Simulation summary

Formula, System, Method, Remark, Stable charge state across the a-InGa3Zn2O8 band gap [e]
tantalum on the aluminum site near the interface of a-Al2O3 on a-InGa3Zn2O8, "site in the amorphous InGa3Zn2O8 film, 0.1 Å off interface 1, CN = 5 (O)", TASK, one site in one model; shallow levels aren't counted, 2